DFT (r2SCAN) run on Y2Zn2Al3 (space group Cmcm) finished: zz component of the Zn electric-field-gradient tensor in its principal axis system = -3.16 ×10²¹ V/m², Zn quadrupolar asymmetry parameter η_Q = 0.46, Zn NQCC (absolute value) = 9.31 MHz, Zn NQR frequency ν_NQR (highest line) = 2.69 MHz
r2SCAN+rVV10 run on monoclinic C12H13BrO3 (space group P21) finished: density of states effective mass for electrons = 10 m0, conduction band effective density of states N_c at 300 K = 7.9e+20 cm⁻³, spacing of the two lowest CBs = 0.00 eV, hole effective mass m_h* = 10 m0, hole density-of-states effective mass = 15 m0, effective valence band density of states (300 K) = 1.4e+21 cm⁻³